| compound | space group | system | theory | remark | result |
|---|---|---|---|---|---|
| neutral O atom interacting with a neutral S atom in vacuum | - | state: lowest found, energy reference: free atoms | scalar-relativistic ωB97M-V | not checked against measurements | interaction energy (0.35 Å apart) 864.8 eV; interaction energy (0.4 Å apart) 615.4 eV; interaction energy (0.45 Å apart) 453.4 eV; interaction energy (0.5 Å apart) 344.8 eV; interaction energy (0.6 Å apart) 213.3 eV; interaction energy (0.7 Å apart) 123.8 eV |
| amorphous InGaZnO4 | - | Ga atom (neighbours O at 1.83, 1.86, 1.88 and 1.89 Å; nearest metal Ga at 3.10 Å; 2.83 Å from the defect) at interstitial H (charge 0; as H on metal; nearest metals Zn at 1.8 Å, Ga at 2.5 Å, Ga at 2.6 Å, Ga at 2.8 Å and Zn at 2.9 Å) | HSE06 on r2SCAN geometries | a learned potential made the glass; the structure isn't a minimum in HSE06; this method's Ga and In couplings were 30 to 70% too small in two measured radicals; the isotropic part lacks core polarization; this form is never the stable one in HSE06 | isotropic ⁶⁹Ga hyperfine coupling -21.6 MHz; principal ⁶⁹Ga hyperfine value (smallest in size) -21.1 MHz; principal ⁶⁹Ga hyperfine value (middle in size) -21.2 MHz; principal ⁶⁹Ga hyperfine value (largest in size) -22.6 MHz |
| HfO2 | P21/c | baddeleyite structure, axes a < b < c, β = 100°, in shear on (011) along [100], other stresses relaxed | r²SCAN | - | strain normal to the plane (at 11.8% shear strain) 1.2 % |
| RuO(OH) adsorbed on Ru(10-15) | - | - | rev-vdW-DF2 | - | shortest bond from adsorbate Ru to surface Ru 2.52 Å; shortest bond from adsorbate O to surface Ru 2.05 Å; longest Ru-O bond length within the adsorbate 2.04 Å; O-H bond length within the adsorbate 0.98 Å |
| hydroxylated monoclinic ZrO2(-111), with 4.5 bridging OH per nm² | - | reaction [C5H7O2]* + Hf(NMe2)4 → NMe2* + [C5H7O2]Hf(NMe2)3* (Hf(NMe2)4 = tetrakis(dimethylamido)hafnium) at a full inhibitor layer of acetylacetone (enol) (bound by Hacac + OH* → C5H7O2* + H2O; 3.0 per nm²), 1.33 nm² cell | ωB97M-V//r2SCAN+rVV10 | not checked against measurements; from a constrained structure, not a true saddle | transition-state energy (relative to the separated reactants) 3.15 eV; activation barrier (from the adsorbed state) 3.84 eV |
| α-cristobalite SiO2(101) with 4.9 Q³ silanols/nm² | - | O atom (in CH3Cl3MoO; bonded to C and Mo) of the adsorbed product of the step O-MoCl4* + MeOH → O-MoCl3(OMe)* + HCl (earlier: MoCl5 binds at O-H and loses Cl as HCl), areal coverage of 0.61 per square nanometer | PBEsol ΔSCF on r2SCAN+rVV10 geometries | not checked against measurements; the product may have lower forms | core-level O 1s binding-energy shift (relative to O bonded to H and C in gaseous MeOH) -0.98 eV |
| monoclinic HfZrO4 (HZO) | Pc | migration of the silver interstitial, an ordered alloy, path: the lowest for long-range travel along one line, charge +1 | r²SCAN | a rival form or path lies close; it may have changed its form; not checked against measurements | migration barrier at -2% biaxial strain in the (001) plane 1.597 eV |
| clean Co(0001) surface | - | Pt atom (in C7H10Pt; bonded to 3 C, and to 3 Co of the surface) of reacted Pt(MeCp)Me3 (split into C7H10Pt (on Co) and 2 × CH3 (on Co)), areal coverage of 1.19 per square nanometer | r2SCAN+rVV10 | other products may be lower | shortest bond length Pt-C 2.08 Å; longest bond length Pt-C 2.27 Å; shortest bond length Pt-Co (to the surface) 2.36 Å; longest bond length Pt-Co (to the surface) 2.67 Å; height above the adsorbate-free surface's top heavy atom 2.1 Å |
| the gas-phase dissociative ionization e⁻ + InMe2(OiPr) → InMe(OiPr)⁺ + CH3 + 2 e⁻ | - | - | r2SCAN-D4//ωB97X-D3(BJ) | not checked against measurements | thermochemical threshold energy at 0 K 8.74 eV |
| amorphous Si3N4 slab terminated by F (4.3 per nm²) and NH (4.3 per nm²) | - | inhibitor layer of aniline (bound by aniline → C6H6N* + H*, opening a bond of the surface), cell footprint 1.16 nm² | r2SCAN+rVV10 | this method missed its lab check on layers' densities and losses; one patch of a glass that a learned potential made; the slab has a lower form; this layer may not form | saturation coverage (until sites run out or further molecules gain over 0.8 eV less than the first) 3.4 molecules per nm² |
| the aqueous oxidation of the Si-Sn bond of SiH2(OH)-SnH3 (a cluster model of SiGeSn) by HO2⁻ | - | 3 further explicit waters, etchant at 1 mol/L, multistep oxidation | DLPNO-CCSD(T)/CBS//B3LYP-D4 plus ωB97M-V/SMD solvation | this method missed its lab check | Gibbs energy of the reactant complex relative to the separated reactants (25 °C) -14.8 kJ/mol; Gibbs energy of the first transition state relative to the separated reactants (Si-O forms, 25 °C) 21.9 kJ/mol; Gibbs energy of the first intermediate relative to the separated reactants (adduct, 25 °C) -4.9 kJ/mol; Gibbs energy of the second transition state relative to the separated reactants (Si-Sn breaks, 25 °C) 5.0 kJ/mol; Gibbs energy of the second intermediate relative to the separated reactants (with the bond broken and a new group on the center, 25 °C) -44.4 kJ/mol; Gibbs energy of the third transition state relative to the separated reactants (Sn-O forms and O-O breaks, 25 °C) -14.2 kJ/mol |
| cyclo[C(CH2CH3)CH2CHCHCHCH] adsorbed on Mo(321) | - | - | r2SCAN+rVV10//rev-vdW-DF2 | the same calculation in rev-vdW-DF2 missed its lab check | formation energy (against CH4(g) and H2(g)) 5.51 eV |
| parallel WSe2 bilayer whose stacking order changes from AbA BcB to AbA CaC as one layer slides over the other | - | P_⊥ = 4 GPa, sites bottom → top, anions uppercase | LDA | not checked against measurements | energy of a shear domain wall (Frenkel-Kontorova model) 1.664 eV/nm; energy of a tensile domain wall (Frenkel-Kontorova model) 2.592 eV/nm; width of a tensile domain wall (Frenkel-Kontorova model) 3.78 nm |
| bare TiN(100) | - | reaction Ru(PhEt)(Et-chd) → Ru(PhEt)* + Et-chd* (Ru(PhEt)(Et-chd) = (1-ethyl-1,4-cyclohexadiene)(ethylbenzene)ruthenium) at a full inhibitor layer of aniline (bound by aniline → C6H6N* + ½ H2; 4.5 per nm²), less one molecule per cell,, 1.78 nm² cell | optB88-vdW//r2SCAN+rVV10 | not checked against measurements; a higher saddle may lie on the way; from a constrained structure, not a true saddle; its electronic state is in doubt | activation barrier (from the adsorbed state) 2.57 eV |
| 2×1-reconstructed clean Si(001) | - | reaction SiH3CH3(g) → SiH2CH3* + H* (dissociative adsorption; SiH2CH3 goes to the Ge atom and H to the Si atom) at the two atoms of one dimer (bare Si and bare Ge), cell cross-section 2.36 nm² parallel to the surface | transition-state theory on r2SCAN+rVV10 | this method missed its lab check on barriers | log10 of the rate of crossing the barrier in s⁻¹ (from the gas at 1 Torr, per free site, 400 °C) 3.2; log10 of the rate of crossing the barrier in s⁻¹ (from the gas at 1 Torr, per free site, 600 °C) 2.9; log10 of the rate of crossing the barrier in s⁻¹ (from the gas at 1 Torr, per free site, 800 °C) 2.8; log10 of the rate of crossing the barrier in s⁻¹ (from the gas at 1 Torr, per free site, 1000 °C) 2.8; log10 of the rate constant of crossing the barrier in s⁻¹ (from the adsorbed state, 400 °C) 9.4; log10 of the rate constant of crossing the barrier in s⁻¹ (from the adsorbed state, 600 °C) 10.1 |
| one Ti atom on free-standing pristine monolayer 1H-NbS2 | - | at the transition state for passing through | rev-vdW-DF2 | - | distance from the sheet's mid-plane 0.96 Å; Bader charge of Ti 1.45 e; Hirshfeld moment of Ti 0.00 μB; net spin moment 0 μB; shortest Ti-S distance 2.24 Å; shortest Ti-Nb distance 2.67 Å |
| an interstitial O2 molecule in amorphous In-Ga-Zn oxide (In:Ga:Zn = 1:4:1) | - | at a site beside a void where it rests at charge 0 as a triplet O2 molecule, with O bonded to no metal, and O bonded to In at 2.62 Å | r²SCAN | a learned potential made the glass; not checked against measurements, and a related check on crystals missed; one site in one model; includes a lasting rearrangement of the glass | transition level below conduction band (0/-2) 0.83 eV; transition level below conduction band (0/-1) 1.01 eV |
| cubic ceria | - | hydrogen-on-oxygen substitution (HO) | r²SCAN | - | distance from the H atom to its nearest neighbour, O (charge +3) 0.96 Å; displacement of the H atom from the lattice site (charge +3) 1.96 Å |
| NiSi | Pnma | Mo on Ni's site | r²SCAN | - | relaxation volume (192-site supercell) 8.0 Å³; distance from the defect atom to the nearest Si atom 2.35 Å; displacement of the Mo defect atom from the center of its site 0.16 Å; Bader charge of the Mo defect atom 0.14 e |
| amorphous 2:1:2 indium-gallium-zinc oxide | - | Zn atom (bonded to 5 O; 2.44 Å from the defect) at an O vacancy holding two H (charge +2; as one H on metal and a hydroxyl; the missing O was bonded to 2 In, 1 Ga and 1 Zn; nearest metals Zn at 1.9 Å, In at 2.2 Å, Ga at 2.4 Å, In at 2.6 Å and Zn at 3.2 Å) | LAK on r2SCAN geometries | such values missed their lab check; a learned potential made the glass; the sign means little, as η is near 1 | quadrupole coupling C_Q of ⁶⁷Zn 5.0 MHz |
| cubic zinc-blende AlN with 16.7% of the cations substituted by Y | - | unstressed, disorder represented by a single Al40Y8N48 quasirandom cell | r²SCAN | not checked against measurements | lattice constant a 4.515 Å |
| substitutional tungsten on an tantalum site in a-Ni50Ta50 | - | mean of the per-site values | r²SCAN | not checked against measurements; a learned potential made the glass; only 2 sites gave a value | substitution energy (against bulk W and bulk Ta) 0.30 eV |
| SiMe2Cl2 adsorbed on bare α-Al2O3(0001) | - | intact molecule, surface coverage 0.73 nm^-2 | RPBE-D3//r2SCAN+rVV10 | not checked against measurements; at best metastable, as a reacted form is lower in r2SCAN+rVV10 | adsorption energy (negative if bound) -1.04 eV |
| the gas-phase reaction SnF(OH)3 → SnF(OH)2 + OH | - | - | a collision-limit estimate on ωB97M-V//PBE0-D3(BJ) | not checked against measurements | log10 of an upper bound on the high-pressure rate constant in s⁻¹ (200 °C) -22.4; log10 of an upper bound on the high-pressure rate constant in s⁻¹ (300 °C) -15.5; log10 of an upper bound on the high-pressure rate constant in s⁻¹ (400 °C) -10.6 |
| individual copper adatom on a two-monolayer pseudomorphic palladium film on W(110) | - | - | PBEsol | not checked against measurements; probably depends on the cell's size; the added element's arrangement is assumed | barrier for exchange with a surface atom 0.813 eV |
| Ir(111)-(2×2) with 0.25 ML of O in fcc sites | - | C atom (in C9H15Pt; bonded to H, 2 C and Pt, and to Ir of the surface) of the adsorbed product of the step Pt(MeCp)Me3 → C9H15Pt* + H* (Pt(MeCp)Me3 dissociates at a C-H bond of the ring's methyl), areal coverage of 0.98 per square nanometer | RPBE ΔSCF on r2SCAN+rVV10 geometries | not checked against measurements; the product may have lower forms | core-level C 1s binding-energy shift (relative to C bonded to H, 2 C and Pt in gaseous Pt(MeCp)Me3, 1.43, 1.43 and 2.33 Å from its heavy neighbours, after adding the adsorbate-free surface's work function) -0.08 eV |
| solid Ti(C13H14)(OMe)(Me) (C13H14 has SMILES CC(C)(c1ccc[cH-]1)c1ccc[cH-]1) | - | molecular solid in P21/c, primitive cell of 4 formula units, assumed to pack like the corresponding zirconium compound | rev-vdW-DF2 | this method missed its lab check on differences between like compounds; this functional's sublimation energies depend on the pseudopotentials | static sublimation energy (no vibrations) 112.6 kJ/mol; sublimation enthalpy at 298 K (estimated as the static energy minus 2RT) 107.6 kJ/mol; energy to separate the crystal into unrelaxed molecules 116.7 kJ/mol; energy change of a free molecule on relaxing from its shape in the crystal -4.1 kJ/mol |
| amorphous SiOCN (hydrogen content 11 at.%, cell composition Si40O40N18C10H14) | - | reaction Si-C + H2O → Si-OH + H-C of one molecule with one Si-C bond, at one 1.98 Å bond picked for a low transition state and for a low product, with the attacked Si bonded to 2 O, 1 N and 1 C, and the leaving C to 2 H and 2 Si at angles of 97°, 109° and 140° to the bond | r2SCAN on r2SCAN+rVV10 geometries | barely checked against measurements; the glass is a bond-switching model; probably about 0.2 eV too low, to judge by coupled cluster on molecules | transition-state energy (relative to the free gas and the empty glass) 0.60 eV; activation barrier (from the molecule's lowest state beside the bond) 1.08 eV |
| diamond cubic Si | Fd-3m | interstitial Ru, charge 0, spin 1, about Td symmetry, nucleus: Si with 4 Si at 2.36 Å, 6.08 Å from the atom with the most spin, mean of 24 alike | HSE06 | - | net spin on the atom (in its Voronoi cell) 0.003 electrons; net p spin on the atom (in its PAW sphere) 0.001 electrons |
| hexagonal SiC (silicon carbide) | P63mc | C interstitial at the Si-core 30° basal Shockley partial dislocation, 4H polytype, Burgers vector 1/3⟨1-100⟩, line along ⟨11-20⟩, glide plane (0001), core structure: glide set, with its core atoms paired along the line, one defect per 12.3 Å of line | r²SCAN | - | relaxation volume (in the bulk, charge 0) 13.3 Å³ |
| amorphous HfO2 on amorphous InGa3Zn2O8 | - | model's 9 O atoms bonded to two Ga and one In in the amorphous InGa3Zn2O8 in a stack | PBEsol on HSE06 geometries | atoms' shifts narrowly missed their lab check; one small model of the interface | mean initial-state O 1s binding-energy shift (relative to the mean line inside the amorphous InGa3Zn2O8) -0.09 eV; lowest initial-state O 1s binding-energy shift (relative to the mean line inside the amorphous InGa3Zn2O8) -0.84 eV; highest initial-state O 1s binding-energy shift (relative to the mean line inside the amorphous InGa3Zn2O8) 0.69 eV |
| wurtzite aluminum nitride | - | pair made of an yttrium-on-aluminum substitution and an aluminum vacancy defect (YAl–VAl), total spin moment of 2 μB in the -1 charge state and 1 μB in the -2 charge state, with a metastable structure in the -2 charge state | r²SCAN | such barriers missed their lab check, and real ones can be far lower | Marcus capture barrier (hole capture at charge -2) 0.98 eV |